Crystal	Symmetry	Case	Functional	Remark	Result
ScPdP	Pnma	(001) surface, 3.7 Å film	HSE06	-	theoretical energy band gap 0.48 eV
CaScBi₂	R-3m	(11-20) surface, 12.7 Å film	PBEsol	-	E_vac − E_F 4.33 eV
La3Pd	Pnma	(100) surface, 7.2 Å film	HSE06	-	theoretical energy band gap 0.00 eV
MgCoAs	Pnma	(010) surface, 9.8 Å film	LDA	-	DOS near E_F (about ±0.2 eV) 0.665 states/eV per atom
SnGe₅Te₆	Pm	Ge-site Sb (Sb(Ge)) (site 3 of 3), 1 in 10	PET-MAD-S 1.6 (machine-learned potential)	-	substitutional energy 0.22 eV
Ga₃Al₂As₅	I-4m2	(100) surface, 8.0 Å film	TM	doubtful: it includes the strain energy of another functional's geometry	surface energy 0.77 J/m²
MoSi2-type Ti2Pd	I4/mmm	Re substituting for Ti, 1 in 18	r2SCAN+SOC	-	DOS near E_F (about ±0.4 eV) 0.782 states/eV per atom
ScV₂	I4/mmm	-	PBEsol	-	volume per atom 16.2 Å³/atom
Sr₃LiAu₂Sn₃	R32	-	HSE06	-	DOS near E_F (about ±0.4 eV) 0.248 states/eV per atom
RuIr₃	C2/m	neutral Ir vacancy defect (Vac(Ir)) (site 1 of 3), 32-atom cell	PBEsol	-	DOS near E_F (about ±0.4 eV) 0.949 states/eV per atom
TaVPd₆	P4/mmm	Ta-site Hf (Hf(Ta)), 1 in 4	WC	-	DOS near E_F (about ±0.4 eV) 0.699 states/eV per atom; M_tot per cell 8.022 μ_B; largest local magnetic moment (spin contribution) 1.957 μ_B
Zr5RuCo4	P4/mmm	(110) surface, 9.0 Å film	r2SCAN+rVV10	-	total magnetic moment per atom 0.23 μB per atom
HfZr₃O₈	I-42m	neutral Li interstitial (Liᵢ), 24-atom cell	HSE06	doubtful: a hybrid seldom loses a moment, so this one has probably kept a false state from its start	theoretical max. energy gap near E_F 4.967 eV; theoretical E_LUMO − E_HOMO 0.000 eV; M_tot per cell 0.000 μ_B; largest local magnetic moment (spin contribution) 0.000 μ_B
In₃GaAs₄	P3m1	(11-20) surface, 6.3 Å film	HISS+SOC	-	E_vac − E_VBM 5.76 eV
Al₃As₂Sb	Pmn2₁	Al-site Sn (Sn(Al)) (next to 4 As), 1 in 12	optB88-vdW	doubtful: it includes the strain energy of another functional's geometry	substitutional energy 1.65 eV
Ti₂Pt₂GaSb	I-42d	Ti-site vanadium, 1 in 8	HSE06	-	theoretical max. energy gap near E_F 1.095 eV; theoretical E_LUMO − E_HOMO 1.095 eV; M_tot per cell 1 μ_B; largest local magnetic moment (spin contribution) 1.810 μ_B
HfVO4	P21/c	(001) surface, 9.7 Å film	HSE06	doubtful: it includes the strain energy of another functional's geometry	surface energy 0.95 J/m²
BaCa2Au2	I4/mmm	(100) surface, 4.8 Å film	SevenNet-0 (machine-learned potential)	-	surface energy 0.20 J/m²
CaScSe₂	P4/nmm	(100) surface, 7.9 Å film	vdW-DF-cx	-	theoretical energy band gap 0.00 eV
In₂Al₃Sb₅	I-4m2	(100) surface, 6.7 Å film	AM05	-	E_vac − E_VBM 4.58 eV
Rb₃K₅Pd₄S₄Se₄	P1	-	MACE-MPA-0+D3(BJ) (machine-learned potential)	-	volume per atom 25.8 Å³/atom
Ga₂S₂Te	I4₁md	Ga-site Fe (Fe(Ga)), 1 in 16	LDA	doubtful	theoretical max. energy gap near E_F 0.526 eV
Ba₂LaAu	P4mm	-	PET-MAD-S 1.6 (machine-learned potential)	without LO-TO splitting	maximum zone-center phonon frequency (no LO-TO splitting) 94 1/cm
Sc₃Zn₂Ga	P-3m1	(11-20) surface, 9.3 Å film	HSE06	-	theoretical energy band gap 0.00 eV
YRhPdIn	F-43m	(110) surface, 9.4 Å film	PBEsol	-	DOS near E_F (about ±0.2 eV) 0.537 states/eV per atom
Co2AgCu	I4/mmm	neutral Co vacancy, 36-atom cell	r2SCAN	-	mean radial displacement of the defect's first coordination shell (positive outward) 0.005 Å; largest displacement of a host atom 0.094 Å
Zr3Fe2Cu	P4/mmm	-	v2-sregTM	doubtful: the average over energy may be far from the value at the Fermi level itself, and can even change the other way	DOS near E_F (about ±0.4 eV) 0.734 states/eV per atom
GaSF	-	Ga-site Ge (Ge(Ga)) in a sheet, 1 in 12	r2SCAN	-	substitutional energy 2.15 eV
PdIn	-	(001) film, about 10 Å thick	HSE06	-	E_vac − E_F 4.30 eV
AuHg₂InS₄	Pmn2₁	-	PBEsol+D3(BJ)	doubtful: it includes the strain energy of another functional's geometry	heat of formation -0.31 eV atom⁻¹
PbGeP2O8	C2/c	neutral P-on-Ge antisite, 48-atom cell	DD-r2SCANH	-	theoretical max. energy gap near E_F 3.835 eV; theoretical E_LUMO − E_HOMO 2.984 eV; M_tot per cell 1 μ_B; largest local magnetic moment (spin contribution) 0.317 μ_B
SrPdAuSn₂	Cmme	Sn-site Bi (Bi(Sn)) (4-fold site), 1 in 12	HSE12s	-	DOS near E_F (about ±0.4 eV) 0.369 states/eV per atom